{"compound": "FrAuSe", "space_group": "Cmcm, no. 63", "system": "neutral gold-site vacancy, 24-atom simulation cell", "method": "revPBE0", "theoretical energy separation between the highest filled and lowest empty states [eV]": 0.000}
{"compound": "Cu3Nb2O8", "space_group": "P-1, no. 2", "system": "scandium substitutional on copper (site 2 of 2), 8.33% Sc-doped", "method": "HSE", "remark": "not the ground state", "theoretical energy separation between the highest filled and lowest empty states [eV]": 1.733, "total magnetic moment per cell [μB]": 10, "highest spin moment of any atom [μB]": 0.763}
{"compound": "gamma-tungstic oxide", "system": "rhenium substitutional on tungsten (site 1 of 2), sublattice concentration 1/8", "method": "HSE", "theoretical energy separation between the highest filled and lowest empty states [eV]": 0.000}
{"compound": "stannite Cu2HgSnSe4", "space_group": "I-42m, no. 121", "system": "manganese substitutional on copper, sublattice concentration 1/8", "method": "optPBE-vdW", "remark": "doubtful: the moment doesn't fit the electron count, so bands are partly filled on this k-mesh", "theoretical energy separation between the highest filled and lowest empty states [eV]": 0.000}
{"compound": "CuGaCl2I2", "space_group": "P1, no. 1", "system": "selenium substitutional on chlorine (site 1 of 2), sublattice concentration 1/12", "method": "DD-r²SCANH", "theoretical energy separation between the highest filled and lowest empty states [eV]": 2.810, "total magnetic moment per cell [μB]": 1, "highest spin moment of any atom [μB]": 0.441}
{"compound": "In3Ga2Sb5", "space_group": "Cm", "system": "Al substituting for Ga, 1 in 6", "method": "r²SCAN+D3(BJ)-ATM+SOC", "theoretical energy separation between the highest filled and lowest empty states [eV]": 0.039}
{"compound": "Cu2InGaO4", "space_group": "Imm2, no. 44", "system": "phosphorus substitutional on oxygen (site 4 of 4), sublattice concentration 1/16", "method": "HSE", "theoretical energy separation between the highest filled and lowest empty states [eV]": 0.000}
{"compound": "stannite copper cadmium germanium selenide", "space_group": "I-42m, no. 121", "system": "niobium substitutional on cadmium, sublattice concentration 1/4", "method": "HSE", "theoretical energy separation between the highest filled and lowest empty states [eV]": 0.000}
{"compound": "3R-copper(I) gallium oxide", "system": "palladium substitutional on copper, 14.3% Pd-doped", "method": "HSE", "theoretical energy separation between the highest filled and lowest empty states [eV]": 0.927, "total magnetic moment per cell [μB]": 1, "highest spin moment of any atom [μB]": 0.459}
{"compound": "In2Ga2PSb3", "space_group": "P3m1, no. 156", "system": "neutral interstitial phosphorus, 32-atom simulation cell", "method": "r²SCAN", "theoretical energy separation between the highest filled and lowest empty states [eV]": 0.000}
{"compound": "In2Ga2AsSb3", "space_group": "Pm, no. 6", "system": "phosphorus substitutional on antimony (site 3 of 3), sublattice concentration 1/12", "method": "SG4", "theoretical energy separation between the highest filled and lowest empty states [eV]": 0.000}
{"compound": "KNaMg2P2", "space_group": "P4mm, no. 99", "system": "tellurium substitutional on phosphorus (site 2 of 2), sublattice concentration 1/8", "method": "DFT-LDA", "theoretical energy separation between the highest filled and lowest empty states [eV]": 0.000}
{"compound": "Ca2HgBr6", "space_group": "C2/m, no. 12", "system": "neutral interstitial mercury, 27-atom simulation cell", "method": "RS-DDH", "theoretical energy separation between the highest filled and lowest empty states [eV]": 2.780}
{"compound": "MnFe2Al", "space_group": "I4/mmm, no. 139", "system": "cadmium substitutional on manganese, sublattice concentration 1/8", "method": "HSE", "theoretical energy separation between the highest filled and lowest empty states [eV]": 0.000, "total magnetic moment per cell [μB]": 31, "highest spin moment of any atom [μB]": 3.865}
{"compound": "Ba5Pd2Sn", "space_group": "Fmmm", "system": "Sr substituting for Ba (site 3 of 3), 1 in 20", "method": "optB88-vdW", "theoretical energy separation between the highest filled and lowest empty states [eV]": 0.000}
{"compound": "Ga4As3Bi", "space_group": "P-43m", "method": "r²SCAN", "theoretical energy separation between the highest filled and lowest empty states [eV]": 0.000}